Calculated properties

H interstitial in amorphous In-Ga-Zn-O (In:Ga:Zn = 1:2:1), S2 (171-atom structural model) by DD-PBE0 + transition-state theory with r2SCAN prefactors (remark: a learned potential made the glass; the activation energy is too high, to judge by measurements) => log D (base 10, D in cm²/s) for the +1 charge state at 100 °C -19.7, log D (base 10, D in cm²/s) for the +1 charge state at 200 °C -15.9, log D (base 10, D in cm²/s) for the +1 charge state at 300 °C -13.4, log D (base 10, D in cm²/s) for the +1 charge state at 400 °C -11.7
He + He system (two neutral atoms in free space), lowest state identified, atoms colliding head-on, vs. initial relative kinetic energy by scalar-relativistic r2SCAN (remark: this method missed its lab check on noble gases' repulsion below 80 eV) => distance of closest approach r$_{0}$ at E = 1 eV 1.348 Å, distance of closest approach r$_{0}$ at E = 3 eV 1.075 Å, distance of closest approach r$_{0}$ at E = 10 eV 0.765 Å, distance of closest approach r$_{0}$ at E = 30 eV 0.4736 Å, distance of closest approach r$_{0}$ at E = 100 eV 0.2317 Å, distance of closest approach r$_{0}$ at E = 300 eV 0.1157 Å